DFT results

Task: estimate the DFT (PBEsol) result for the band of the Si-H stretch of SiH bonded to three Si (2 modes per cell) at the reacting site before the step Si-H* + SiMe3Cl → Si-SiMe3* + HCl on Si(100)-(2×1), with one H on each dimer atom (1.2 nm² cell).
Answer: d_avg of the bonds involved in the stretching mode 1.506 angstrom

Q: What does rev-vdW-DF2 give for the band of the Si-O stretch of OH bonded to Si (mixed with the bend of OH bonded to Si; motion of the slab's own bonds; 3 modes per cell) at the reacting site before the step Hf-O-H* + HfCl4 → Hf-O-HfCl3* + HCl (earlier: HfCl4 binds at O-H and loses Cl as HCl, then H2O replaces the grafted group's Cl with OH, releasing HCl (three times)) on alpha-cristobalite SiO2 (101) surface carrying 4.9 × 10¹⁴ single silanols/cm² (1.6 nm² per periodic cell)?
A: The d_avg of the bonds involved in the stretching mode is 1.633 angstrom.